Crystal & Symmetry & System & Theory & Remark & Result \\
\hline
Sr2FeO3Cl & P4/nmm & N substituting for O (next to 2 Fe), 16.7% N & PBE & - & density of states within about 0.4 eV of the Fermi energy 0.265 states/eV per atom; spin polarisation in the vicinity of the Fermi level -14.82 %; total spin moment per cell 8.341 μ_B; largest single-site spin moment (m$_{max}$) 3.595 μ_B \\
hexagonal WCr$_{2}$P$_{3}$ & P-6m2, #187 & (11-20) slab, 7.8 Å film & r2SCAN & doubtful & specific surface energy 2.6 J/m² \\
Al2AsSb & Pmn21 & - & PBE & - & average electron effective mass 0.40 m0 \\
RbAgO & I4/mmm & Pb substituting for Ag, 1 in 12 & r2SCAN & doubtful & total spin moment per cell 1 μ_B \\
Mn2FeNi & P4/mmm & - & PBEsol & - & C$_{12}$ 181.9 GPa; C$_{13}$ 157.6 GPa; C$_{33}$ 227.3 GPa; C$_{44}$ 138.8 GPa; largest single-site spin moment (m$_{max}$) 2.800 μ_B; isotropic Poisson ratio (VRH) 0.310 \\
orthorhombic Sr$_{4}$MgZnN$_{4}$ & Cmmm, #65 & (1 0 0) slab, 5.4 Å film & HSE06@PBE & - & valence band maximum below the vacuum level 3.7 eV \\
A-type Sc$_{2}$O$_{3}$ & - & (0001) slab, 5.5 Å film & HSE06 & - & E$_{vac}$ − E$_{CBM}$ 2.4 eV \\
cubic MnFe & Pm-3m, #221 & (1 1 0) slab, 11.6 Å film & LDA & doubtful & mean nearest-neighbour distance 2.335 angstrom; distance between the top and bottom atomic planes of the slab 10.04 angstrom; minimum distance between any two atoms 2.257 angstrom \\
trigonal CdZnSe$_{2}$ & P3m1, #156 & (11-20) slab, 6.3 Å film & PBE0@PBE & - & E$_{vac}$ − E$_{CBM}$ 3.4 eV \\
ScAlN2 & R-3m & - & PET-OMat-S (machine-learned potential) & - & atomic volume 10 Å³/atom \\
VMnB2 & Amm2 & (010) surface, 9.0 Å film & PBE & doubtful & WF 4.2 eV \\
orthorhombic SnPN$_{3}$ & Amm2, #38 & - & PBE & - & length of lattice vector a 3.028 angstrom; b 5.505 angstrom; cell parameter along the c axis 8.463 angstrom \\